Computed values

Task: estimate the r²SCAN result for Ge (#227) (stretched along [110], otherwise unconstrained).
Answer: [001] lateral strain at a longitudinal tensile strain of 15% -6.2 %, [001] lateral strain at a longitudinal tensile strain of 17.5% -7.6 %, [001] lateral strain at a longitudinal tensile strain of 20% -9.6 %, [001] lateral strain at a longitudinal tensile strain of 22.5% -11.6 %, [001] lateral strain at a longitudinal tensile strain of 25% -13.8 % and [001] lateral strain at a longitudinal tensile strain of 27.5% -16.3 %

Task: estimate the r²SCAN result for an ordered alloy with phosphorus at a site fraction x = 1/8 on the arsenic sublattice of GaAs (gallium arsenide) (#216) (Ga8As7P (F-43m), uncharged cell, stretched in the [111] direction with all other strains free to relax).
Answer: [1-10] lateral strain at a longitudinal tensile strain of 15% -1.3 % and [1-10] lateral strain at a longitudinal tensile strain of 17.5% -1.3 %